Task: estimate the BEEF-vdW result for NaPbSb in F$\bar{4}$3m, #216.
Answer: cell volume per atom 36.1 Å3/atom

Task: estimate the PET-MAD-S 1.6 (machine-learned potential) result for TaTiGe$_2$Si$_2$ in Amm2, #38.
Answer: cell volume per atom 15.0 Å3/atom